{"compound": "wolframite-type ferrous tungstate", "system": "uniaxially strained by -1.6% along [001]", "method": "PBE", "net magnetization [μB per atom]": 0.67}
{"compound": "Pb2Ti2P3Cl3", "space_group": "P-6m2", "system": "at 0.5 GPa", "method": "MACE-MPA-0 (machine-learned potential)", "volume [Å3/atom]": 21.3}